Calculated properties

half-Heusler FeTiTe
functional: derived from our DFT code (r2SCAN) and from the RPA on formation and cohesion (on r2SCAN's orbitals)
shift in formation energy E_f on going from DFT to RPA: -0.11 eV atom⁻¹

monoclinic Cu3VO4 (#15)
functional: derived from VASP (r2SCAN) and from the RPA on formation and cohesion (on r2SCAN's orbitals)
shift in formation energy E_f on going from DFT to RPA: 0.07 eV atom⁻¹

tetragonal Ti2RuCu2 (#139)
functional: derived from our DFT code (LDA) and from the RPA on formation and cohesion (on r2SCAN's orbitals)
shift in formation energy E_f on going from DFT to RPA: 0.05 eV atom⁻¹

rhombohedral InVF6 (#148)
functional: derived from VASP (r2SCAN) and from the RPA on formation and cohesion (on r2SCAN's orbitals)
shift in formation energy E_f on going from DFT to RPA: 0.18 eV atom⁻¹

hexagonal NiTe
functional: derived from our DFT code (r2SCAN) and from the RPA on formation and cohesion (on r2SCAN's orbitals)
shift in formation energy E_f on going from DFT to RPA: -0.04 eV atom⁻¹

TiAs (P63/mmc)
functional: derived from our DFT code (PBEsol) and from the RPA on formation and cohesion (on r2SCAN's orbitals)
shift in formation energy E_f on going from DFT to RPA: 0.04 eV atom⁻¹

tetragonal AgCuGa2Se4 (#82)
functional: derived from VASP (r2SCAN) and from the RPA on formation and cohesion (on r2SCAN's orbitals)
shift in formation energy E_f on going from DFT to RPA: -0.02 eV atom⁻¹